When CrPt2 in I4/mmm (no spin) is calculated with DFT-r2SCAN, the E_f is -0.14 eV atom⁻¹. When Li5GeAs3 in C2/c is calculated with DFT-r2SCAN, the E_f is -0.60 eV atom⁻¹. When GaAu₃K₃ in C2/m is calculated with DFT-r2SCAN, the E_f is -0.33 eV atom⁻¹. We ran DFT-r2SCAN on ZnBaOS in Cmcm and found that its E_f is -2.05 eV atom⁻¹. We ran DFT-r2SCAN on Mg₂BaN₂ in P3̄m1 (NSP calculation) and found that its E_f is -0.75 eV atom⁻¹. We ran r2SCAN+rVV10 on CaSb2Te4 in R-3m and found that its E_f is -0.60 eV atom⁻¹. When CuSi in Immm is calculated with DFT-r2SCAN, the E_f is 0.08 eV atom⁻¹. When Tl₂Y in Cmmm is calculated with DFT-r2SCAN, the E_f is -0.37 eV atom⁻¹. When KLiZnP2O7 in P21/c is calculated with DFT-r2SCAN, the E_f is -2.40 eV atom⁻¹. When PbSr₃O₄ in Pmn2₁ is calculated with DFT-r2SCAN, the E_f is -2.53 eV atom⁻¹. We ran DFT-r2SCAN on Cu₂₄Hf₁₈Si₁₂B in Amm2 (NSP calculation) and found that its E_f is -0.50 eV atom⁻¹. We ran DFT-HSE06 on defect chalcopyrite SnHg₂Se₄ and found that its E_f is -0.35 eV atom⁻¹. When Pt₂Ca₅ in C2/c is calculated with DFT-r2SCAN, the E_f is -0.74 eV atom⁻¹. We ran optB86b-vdW on CdSr₂As₂ in Cmc2₁ and found that its E_f is -1.01 eV atom⁻¹. When Nb₃Se₃S in P6₃/m is calculated with DFT-r2SCAN, the E_f is -1.11 eV atom⁻¹. When Ba24Mn7SiO40 in I-4m2 is calculated with r2SCAN+U, the E_f is -2.71 eV atom⁻¹. We ran DFT-r2SCAN on InCuSeS in I2₁2₁2₁ and found that its E_f is -0.59 eV atom⁻¹. We ran DFT-r2SCAN on TiLaGe in P4/nmm and found that its E_f is -0.73 eV atom⁻¹. We ran r2SCAN+rVV10 on MgLi₂Si in P4̄3m and found that its E_f is -0.28 eV atom⁻¹. We ran DFT-r2SCAN on Ni₅RbAs₃ in Cmcm and found that its E_f is -0.32 eV atom⁻¹. When Ti2TaC3 in P-3m1 is calculated with DFT-r2SCAN, the E_f is -0.93 eV atom⁻¹. When AlGaMgO₄ in P4₁22 is calculated with DFT-HSE06, the E_f is -2.69 eV atom⁻¹. When Ca2GeO4 in I41/acd is calculated with DFT-r2SCAN, the E_f is -2.71 eV atom⁻¹. When NbZnAl2 in P4/mmm is calculated with r2SCAN+rVV10, the E_f is -0.33 eV atom⁻¹.